We ran PBEsol on the (111) facet of L12 Ni$_{3}$Sn [#221] (thickness t = 6.4 Å) and found that its vacuum work function is 4.76 eV.

When the (100) facet of MgZrAg [#129] (thickness t = 11.5 Å) is calculated with HSE06, the vacuum work function is 3.36 eV.

We ran PBEsol on the (100) surface of ZrTiCu [I4mm] (9.2 Å film) and found that its vacuum work function is 3.65 eV.

When the (110) facet of MgLa$_{2}$ [#123] (thickness t = 10.6 Å) is calculated with SG4, the vacuum work function is 2.98 eV.

When the (101) facet of CoPd$_{4}$Al$_{5}$ [#123] (thickness t = 5.8 Å) is calculated with HSE06 (remark: doubtful), the vacuum work function is 4.25 eV.

When the (10$\bar{1}$0) facet of Y$_{3}$Sb$_{2}$S [#164] (thickness t = 14.4 Å) is calculated with HSE06, the vacuum work function is 3.36 eV.

When the (110) facet of Ag$_{2}$In$_{3}$Sn$_{2}$ [#12] (thickness t = 8.4 Å) is calculated with LDA, the vacuum work function is 4.30 eV.

We ran r²SCAN+SOC on the (110) surface of TiTa2 [I4/mmm] (9.3 Å film) and found that its vacuum work function is 4.79 eV.

We ran r2SCAN on the (110) facet of Nb$_{2}$Rh$_{3}$Zn [#123] (thickness t = 6.1 Å) and found that its vacuum work function is 4.56 eV.

We ran HSE06 on the (10$\bar{1}$0) facet of Rh$_{2}$Pd$_{7}$ [#162] (thickness t = 8.2 Å) and found that its vacuum work function is 4.64 eV.

We ran PBEsol on the (110) facet of Cu$_{4}$Si [#87] (thickness t = 11.9 Å) and found that its vacuum work function is 4.27 eV.

We ran r2SCAN on a (11-20) film of BaAuGe (around 9 Å in thickness, indices relative to the ordered structure's axes, outermost Ba exchanged for La) and found that its vacuum work function is 3.70 eV.

We ran r²SCAN+SOC on the (11$\bar{2}$0) facet of BaZnSn [#194] (thickness t = 7.0 Å) and found that its vacuum work function is 3.39 eV.

We ran HISS+SOC on the (11-20) surface of Ta4ZnGaC2 [P-6m2] (7.7 Å film) and found that its vacuum work function is 3.82 eV.

We ran r2SCAN on the (110) surface of V5Cr4Zn [P4/mmm] (4.1 Å film) and found that its vacuum work function is 4.66 eV.

When the (11$\bar{2}$0) facet of CuPbF$_{6}$ [#148] (thickness t = 10.8 Å) is calculated with LDA (remark: doubtful: a missing or small moment may come from starting with too little spin, or none), the vacuum work function is 8.43 eV.